Simulation summary

| Formula | Symmetry | Functional | Result | expt. |
|---|---|---|---|---|
| monoclinic ZnBa2O3 | C2/c, no. 15 | r²SCAN, averaged at 300 K, over all directions | average effective mass of holes 3.29 mₑ | - |
| monoclinic Cs2SiS3 | C2/m, no. 12 | r²SCAN, averaged at 300 K, over all directions | average effective mass of holes 9.01 mₑ | - |
| rhombohedral lithium hexafluorotantalate (LiTaF6) | R-3, no. 148 | r²SCAN+rVV10, averaged at 300 K | average effective mass of holes 14.69 mₑ | - |
| orthorhombic Sc2Ba2O5 | Pbam, no. 55 | r²SCAN, averaged at 300 K, over all directions | average effective mass of holes 5.16 mₑ | - |
| orthorhombic SnTiO4 | Cmmm, no. 65 | a calculation of effective masses (r²SCAN on HSE06's structure, without spin-orbit coupling) | average effective mass of holes 1.72 mₑ; hole effective mass in the lightest direction 1.54 mₑ; mh* along the heaviest direction 2.13 mₑ; hole density-of-states effective mass 1.69 mₑ; splitting between the top two valence bands at the VBM 0.70 eV; smallest separation ΔE_min to the next band for near-edge hole states 0.54 eV | - |
| schiavinatoite (NbBO4) | - | r²SCAN+rVV10, averaged at 300 K | average effective mass of holes 2.02 mₑ | - |
| orthorhombic Ga2GeO5 | Pnnm, no. 58 | r²SCAN, averaged at 300 K, over all directions | average effective mass of holes 5.43 mₑ | - |
| chalcopyrite SnBeAs2 | - | r²SCAN+rVV10, averaged at 300 K | average effective mass of holes 0.31 mₑ | - |
| tetragonal aluminium arsenate (AlAsO4) | I-4, no. 82 | r²SCAN+rVV10, averaged at 300 K | average effective mass of holes 13.99 mₑ | - |
| cubic NbTl3Se4 | I-43m, no. 217 | r²SCAN, averaged at 300 K, over all directions | average effective mass of holes 0.78 mₑ | - |
| tetragonal strontium molybdate | - | r²SCAN+rVV10, averaged at 300 K | average effective mass of holes 3.43 mₑ | - |
| HfSe2 | P-3m1 | a calculation of effective masses (r²SCAN on HSE06+D3's structure, without spin-orbit coupling) | average effective mass of holes 0.41 mₑ; hole effective mass in the lightest direction 0.17 mₑ; mh* along the heaviest direction 1.55 mₑ; hole density-of-states effective mass 0.85 mₑ; splitting between the top two valence bands at the VBM 0.15 eV; smallest separation ΔE_min to the next band for near-edge hole states 0.06 eV | - |
| orthorhombic Zn2BaO3 | Immm, no. 71 | r²SCAN+rVV10, averaged at 300 K | average effective mass of holes 1.05 mₑ | - |
| 2H-gallium(III) phosphide | - | r²SCAN+rVV10, averaged at 300 K | average effective mass of holes 0.61 mₑ | GaP (F-43m): hole mass = 0.67 m_e (300 K) |
| trigonal Cu2PbSiS4 | P3_221, no. 154 | r²SCAN, averaged at 300 K, over all directions | average effective mass of holes 1.25 mₑ | - |
| In4SeS5 | Pmmn | r²SCAN+rVV10, averaged at 300 K | average effective mass of holes 0.99 mₑ | - |